Ag4Zn2InGa (Cmmm), +0.75% uniaxial strain along [001] / DFT (PBEsol) / electronic density of states near the Fermi level (within about 0.2 eV): 0.278 states/eV per atom
BaMnSO (P21/m) / hybrid DFT (HSE06) / lattice parameter a: 4.089 Å / unit-cell parameter b: 6.158 Å / c lattice constant: 6.791 Å / mass per unit volume: 4.894 g/cm^3 / mean NN distance: 2.330 Å / angle between the a and c axes of the conventional cell: 107.5 degrees
Pt2 Rh1 Sn2 (P3̄m1), keeping the RhPt₂Ga₂ lattice / DFT (r2SCAN) / electronic density of states near the Fermi level (within about 0.2 eV): 0.572 states/eV per atom
Li1 Mg2 N1 S1 (P4/mmm) / DFT (PBEsol) (remark: without LO-TO splitting) / highest Γ-point phonon frequency: 680 1/cm